Relaxed structures from a DFT study of the reaction C3H9OSi* + H* → C3H10OSi at a full inhibitor layer of (dimethylamino)trimethylsilane (bound by SiMe3(NMe2) + H* → SiC3H9* + C2H7N; 2.3 per nm²) on hydroxylated rutile SnO2(110), with 4.7 terminal OH and 4.7 bridging OH per nm²

They can include metastable forms and reference structures, such as a clean host or a free molecule. Learned potentials proposed many of the starting structures, and made any amorphous part.

A slab (C9H48O108Si3Sn48), relaxed in r2SCAN+rVV10 with the first 90 atoms held:
216
Lattice="11.7086 0 0 4.0184 10.9974 0 0 0 32.5" pbc="T T F"
H 0.828 0.143 6.004
H 3.453 1.976 6.006
H 6.062 3.806 6
H 8.692 5.643 6.003
H 11.317 7.475 6.007
H 13.927 9.304 6.001
O 2.922 1.295 6.444
O 5.537 3.125 6.444
O 8.164 4.962 6.444
O 10.786 6.794 6.445
O 13.402 8.622 6.445
O 4.319 10.459 6.444
H 6.565 1.755 6.693
H 9.187 3.588 6.692
H 11.807 5.422 6.694
H 2.718 7.256 6.695
H 5.341 9.089 6.694
H 7.963 10.921 6.693
O 7.095 1.01 7.107
O 9.716 2.843 7.107
O 12.337 4.676 7.109
O 3.249 6.51 7.108
O 5.871 8.343 7.108
O 8.492 10.176 7.108
O 9.669 0.12 8.24
O 12.29 1.953 8.241
O 3.202 3.786 8.242
O 5.824 5.619 8.24
O 8.445 7.452 8.241
O 11.066 9.284 8.242
Sn 2.659 1.777 8.392
Sn 5.279 3.61 8.392
Sn 7.901 5.443 8.391
Sn 10.522 7.275 8.392
Sn 13.143 9.109 8.392
Sn 4.056 10.942 8.392
Sn 8.5 1.793 8.464
Sn 11.122 3.626 8.466
Sn 2.034 5.459 8.466
Sn 4.655 7.292 8.465
Sn 7.277 9.125 8.466
Sn 9.898 10.958 8.466
O 4.719 1.633 8.638
O 7.339 3.466 8.635
O 9.961 5.299 8.638
O 12.582 7.132 8.639
O 3.494 8.965 8.635
O 6.116 10.798 8.637
O 7.262 0.776 9.745
O 9.883 2.609 9.745
O 12.504 4.442 9.746
O 3.417 6.274 9.745
O 6.038 8.107 9.745
O 8.659 9.94 9.746
O 11.658 0.071 10.449
O 2.571 1.904 10.45
O 5.192 3.738 10.449
O 7.813 5.571 10.449
O 10.434 7.403 10.45
O 13.055 9.236 10.45
Sn 1.314 0.911 11.747
O 5.114 1.058 11.712
Sn 3.936 2.744 11.747
O 7.735 2.891 11.712
Sn 6.556 4.577 11.747
O 10.356 4.724 11.713
Sn 9.178 6.41 11.747
O 12.977 6.557 11.713
Sn 11.799 8.243 11.747
O 3.89 8.39 11.713
Sn 14.42 10.076 11.748
O 6.511 10.223 11.714
Sn 7.173 0.905 11.802
Sn 9.794 2.737 11.802
Sn 12.415 4.57 11.802
Sn 3.328 6.403 11.802
Sn 5.949 8.236 11.802
Sn 8.57 10.069 11.803
O 9.226 0.759 11.857
O 11.847 2.592 11.857
O 2.76 4.425 11.858
O 5.381 6.258 11.858
O 8.002 8.091 11.858
O 10.623 9.924 11.857
O 2.657 1.782 13.054
O 5.278 3.615 13.054
O 7.899 5.448 13.054
O 10.52 7.281 13.055
O 13.141 9.114 13.055
O 4.054 10.947 13.054
O 9.744 2.811 13.848
O 3.278 6.477 13.848
O 8.52 10.143 13.848
O 7.121 0.976 13.85
O 12.363 4.642 13.85
O 5.897 8.308 13.851
O 9.642 0.164 15.043
O 12.262 2 15.043
O 3.175 3.83 15.043
O 5.796 5.665 15.043
O 8.418 7.496 15.043
O 11.038 9.331 15.043
Sn 11.695 0.021 15.097
Sn 2.606 1.854 15.099
Sn 5.228 3.686 15.097
Sn 7.848 5.52 15.099
Sn 10.471 7.352 15.097
Sn 13.091 9.185 15.099
Sn 5.84 0.013 15.161
O 4.664 1.7 15.189
Sn 8.469 1.847 15.153
O 7.288 3.533 15.195
Sn 11.083 3.679 15.161
O 9.907 5.365 15.189
Sn 13.711 5.513 15.153
O 12.53 7.199 15.195
Sn 4.616 7.345 15.161
O 3.44 9.031 15.189
Sn 7.245 9.179 15.153
O 6.064 10.865 15.195
O 7.212 0.856 16.451
O 9.832 2.674 16.459
O 12.454 4.522 16.451
O 3.366 6.34 16.459
O 5.987 8.188 16.451
O 8.608 10.006 16.459
O 11.611 0.146 17.152
O 2.509 1.99 17.156
O 5.145 3.812 17.152
O 7.751 5.656 17.156
O 10.387 7.477 17.152
O 12.993 9.322 17.156
O 5.046 1.115 18.223
O 10.289 4.781 18.223
O 3.822 8.447 18.223
O 7.7 2.963 18.294
O 12.943 6.629 18.294
O 6.476 10.295 18.294
Sn 1.28 0.963 18.434
Sn 3.902 2.797 18.428
Sn 6.523 4.629 18.434
Sn 9.144 6.462 18.428
Sn 11.765 8.295 18.434
Sn 14.386 10.128 18.428
Sn 7.115 0.983 18.496
Sn 9.747 2.807 18.534
Sn 12.358 4.649 18.496
Sn 3.28 6.473 18.534
Sn 5.891 8.315 18.496
Sn 8.523 10.139 18.534
O 9.193 0.803 18.671
O 11.822 2.635 18.668
O 2.727 4.469 18.671
O 5.356 6.301 18.667
O 7.969 8.135 18.671
O 10.598 9.966 18.668
O 2.683 1.754 19.796
O 5.316 3.568 19.78
O 7.925 5.42 19.796
O 10.558 7.233 19.78
O 13.167 9.086 19.796
O 4.092 10.9 19.78
H 3.209 1.023 20.219
H 5.851 2.792 20.165
H 8.451 4.689 20.219
H 11.094 6.457 20.165
H 13.693 8.355 20.22
H 4.626 10.125 20.166
O 6.741 1.452 20.422
O 11.983 5.118 20.422
O 5.517 8.782 20.422
O 9.551 3.303 20.479
O 3.086 6.968 20.479
O 8.327 10.636 20.479
H 6.115 0.796 20.766
H 11.357 4.462 20.766
H 4.89 8.126 20.765
H 8.71 0.408 21.521
H 2.239 4.073 21.522
H 7.482 7.741 21.529
H 10.459 0.458 21.8
H 3.989 4.12 21.795
H 9.234 7.793 21.792
Si 9.487 2.713 22.032
Si 3.022 6.376 22.032
Si 8.262 10.046 22.033
C 9.496 0.855 22.128
C 3.028 4.518 22.126
C 8.274 8.189 22.129
H 7.061 3.131 22.326
H 12.306 6.804 22.324
H 5.835 10.459 22.325
H 11.929 2.941 22.497
H 5.465 6.599 22.494
H 10.703 10.281 22.501
H 2.758 0.893 22.776
C 7.973 3.466 22.824
H 8.007 4.558 22.781
C 13.219 7.132 22.825
H 13.258 8.225 22.786
C 6.745 10.797 22.823
C 11.006 3.32 22.945
C 4.543 6.98 22.944
C 9.778 10.658 22.948
H 5.829 0.751 22.996
H 11.078 4.41 22.994
H 4.618 8.069 22.995
H 9.341 0.546 23.166
H 2.875 4.209 23.165
H 8.13 7.879 23.169
H 7.902 3.182 23.878
H 13.145 6.845 23.878
H 6.675 10.517 23.877
H 10.976 2.952 23.975
H 4.514 6.61 23.974
H 9.747 10.291 23.978

A slab (C6H38O107Si2Sn48), relaxed in r2SCAN+rVV10 with the first 90 atoms held:
201
Lattice="11.7086 0 0 4.0184 10.9974 0 0 0 32.5" pbc="T T F"
H 0.828 0.143 6.004
H 3.453 1.976 6.006
H 6.062 3.806 6
H 8.692 5.643 6.003
H 11.317 7.475 6.007
H 13.927 9.304 6.001
O 2.922 1.295 6.444
O 5.537 3.125 6.444
O 8.164 4.962 6.444
O 10.786 6.794 6.445
O 13.402 8.622 6.445
O 4.319 10.459 6.444
H 6.565 1.755 6.693
H 9.187 3.588 6.692
H 11.807 5.422 6.694
H 2.718 7.256 6.695
H 5.341 9.089 6.694
H 7.963 10.921 6.693
O 7.095 1.01 7.107
O 9.716 2.843 7.107
O 12.337 4.676 7.109
O 3.249 6.51 7.108
O 5.871 8.343 7.108
O 8.492 10.176 7.108
O 9.669 0.12 8.24
O 12.29 1.953 8.241
O 3.202 3.786 8.242
O 5.824 5.619 8.24
O 8.445 7.452 8.241
O 11.066 9.284 8.242
Sn 2.659 1.777 8.392
Sn 5.279 3.61 8.392
Sn 7.901 5.443 8.391
Sn 10.522 7.275 8.392
Sn 13.143 9.109 8.392
Sn 4.056 10.942 8.392
Sn 8.5 1.793 8.464
Sn 11.122 3.626 8.466
Sn 2.034 5.459 8.466
Sn 4.655 7.292 8.465
Sn 7.277 9.125 8.466
Sn 9.898 10.958 8.466
O 4.719 1.633 8.638
O 7.339 3.466 8.635
O 9.961 5.299 8.638
O 12.582 7.132 8.639
O 3.494 8.965 8.635
O 6.116 10.798 8.637
O 7.262 0.776 9.745
O 9.883 2.609 9.745
O 12.504 4.442 9.746
O 3.417 6.274 9.745
O 6.038 8.107 9.745
O 8.659 9.94 9.746
O 11.658 0.071 10.449
O 2.571 1.904 10.45
O 5.192 3.738 10.449
O 7.813 5.571 10.449
O 10.434 7.403 10.45
O 13.055 9.236 10.45
Sn 1.314 0.911 11.747
O 5.114 1.058 11.712
Sn 3.936 2.744 11.747
O 7.735 2.891 11.712
Sn 6.556 4.577 11.747
O 10.356 4.724 11.713
Sn 9.178 6.41 11.747
O 12.977 6.557 11.713
Sn 11.799 8.243 11.747
O 3.89 8.39 11.713
Sn 14.42 10.076 11.748
O 6.511 10.223 11.714
Sn 7.173 0.905 11.802
Sn 9.794 2.737 11.802
Sn 12.415 4.57 11.802
Sn 3.328 6.403 11.802
Sn 5.949 8.236 11.802
Sn 8.57 10.069 11.803
O 9.226 0.759 11.857
O 11.847 2.592 11.857
O 2.76 4.425 11.858
O 5.381 6.258 11.858
O 8.002 8.091 11.858
O 10.623 9.924 11.857
O 2.657 1.782 13.054
O 5.278 3.615 13.054
O 7.899 5.448 13.054
O 10.52 7.281 13.055
O 13.141 9.114 13.055
O 4.054 10.947 13.054
O 7.104 0.95 13.844
O 9.748 2.804 13.823
O 12.393 4.649 13.844
O 5.894 8.314 13.849
O 3.271 6.478 13.851
O 8.521 10.149 13.852
O 9.639 0.162 15.034
O 12.266 2.001 15.033
O 5.794 5.665 15.029
O 8.419 7.499 15.029
Sn 11.696 0.018 15.098
Sn 8.451 1.833 15.096
Sn 2.612 1.852 15.104
Sn 5.237 3.692 15.117
Sn 11.104 3.688 15.099
O 3.18 3.832 15.071
Sn 7.851 5.517 15.103
Sn 10.462 7.344 15.119
Sn 13.089 9.181 15.104
O 11.034 9.325 15.074
Sn 5.836 0.01 15.183
O 4.669 1.704 15.203
O 7.294 3.519 15.162
O 9.918 5.353 15.159
Sn 13.714 5.517 15.175
O 12.525 7.196 15.207
Sn 4.62 7.343 15.157
O 3.438 9.031 15.196
Sn 7.246 9.177 15.155
O 6.064 10.866 15.199
O 9.839 2.671 16.36
O 5.983 8.19 16.449
O 7.226 0.876 16.461
O 12.427 4.516 16.463
O 3.366 6.346 16.461
O 8.601 10.015 16.464
O 7.787 5.612 17.124
O 11.597 0.165 17.154
O 2.506 1.998 17.165
O 5.211 3.813 17.185
O 10.365 7.403 17.188
O 12.989 9.326 17.164
O 5.066 1.118 18.23
O 3.822 8.45 18.239
Sn 9.77 2.773 18.331
O 12.941 6.619 18.279
O 6.467 10.298 18.283
Sn 1.287 0.951 18.446
Sn 3.929 2.803 18.424
O 7.767 2.95 18.381
O 10.288 4.719 18.362
Sn 11.746 8.274 18.425
Sn 14.394 10.115 18.437
Sn 7.126 0.974 18.523
Sn 12.361 4.637 18.525
Sn 6.574 4.671 18.527
Sn 9.083 6.432 18.533
Sn 3.276 6.476 18.531
Sn 5.902 8.305 18.501
Sn 8.518 10.15 18.542
O 5.318 6.315 18.649
O 7.97 8.176 18.644
O 9.231 0.823 18.69
O 11.785 2.609 18.69
O 2.728 4.461 18.684
O 10.6 9.962 18.659
O 2.689 1.764 19.791
O 5.32 3.55 19.803
O 7.864 5.497 19.781
O 10.568 7.237 19.807
O 13.152 9.083 19.793
O 4.085 10.898 19.792
H 3.214 1.033 20.222
H 5.859 2.796 20.207
H 11.076 6.481 20.23
H 13.666 8.356 20.231
H 4.622 10.125 20.178
O 6.822 1.441 20.45
O 5.546 8.811 20.421
O 11.94 5.031 20.451
O 3.034 6.912 20.492
O 8.312 10.659 20.479
H 5.002 8.125 20.831
H 6.254 0.769 20.854
H 12.727 5.076 21.004
H 7.592 7.724 21.457
H 2.266 3.936 21.719
H 4.012 4.075 21.734
H 9.302 7.829 21.875
Si 3.134 6.346 22.043
Si 8.264 10.06 22.03
C 8.308 8.205 22.123
C 3.097 4.479 22.174
H 5.611 6.475 22.283
H 5.834 10.47 22.342
H 10.708 10.335 22.498
H 12.441 6.819 22.556
H 2.764 0.892 22.808
C 4.747 6.86 22.834
C 6.75 10.796 22.838
H 4.867 7.941 22.942
H 13.462 8.213 22.902
C 9.774 10.688 22.946
H 5.804 0.781 23.016
C 13.411 7.122 22.959
H 8.081 7.887 23.145
H 3.098 4.222 23.238
H 4.797 6.433 23.839
H 6.688 10.501 23.889
H 13.425 6.848 24.017
H 9.751 10.303 23.969
